Simulation summary

compound; space group; theory; remark; formation energy [eV atom⁻¹]
cubic ZrNbAl4; F-43m; DFT (LDA); -; -0.42
tetragonal ordered Cs0.5Rb1.5S; P-4m2; r²SCAN+D3(BJ); -; -1.28
monoclinic Zr2N2O; C2/m; MS0; doubtful: it includes the strain energy of another functional's geometry; -2.24
orthorhombic Ga3AlAs3N; Pmm2; DFT-PBEsol; -; -0.32
rhombohedral CaBi2O4; R-3m; r²SCAN+rVV10; -; -1.82
orthorhombic Ga5PBi3Sb; Imm2; DFT-HSE06; -; -0.11
InAl5P4As2; P3m1; DFT-PBEsol; -; -0.45
hexagonal HfPd2Al; P63/mmc; LAK; -; -0.71
Mo6GeSi2; P-62m; DFT (LDA); -; -0.20
NaLi2LaP2; P-3m1; PET-OMat-S (machine-learned potential); -; -0.94
ZrVIr; Imma; DFT-HSE06; doubtful: it includes the strain energy of another functional's geometry; -0.81
tetragonal Y2PdGa; P4/mmm; AM05; doubtful: it includes the strain energy of another functional's geometry; -0.74